First-principles data

Q: What does hybrid DFT (HSE06) give for the Si dangling bond backed by Si_2O, with added OH, in the interface region of Al₂O₃ on a Si(001) substrate (0.6 Å below the upper Al₂O₃/Si(001) interface (interface 1), in the Si) (remark: one site in one model; the site was built around H, so may be tight; a lower structure may be missing; not checked against measurements)?
A: The ΔE_pass vs. O₂ and H₂ molecules, Fermi level at the Si midgap (exothermic < 0) is -4.51 eV and the energy change on passivation by H₂O, giving off 1/2 H₂, with the Fermi level at the centre of the silicon band gap (negative if energy is released) is -1.90 eV.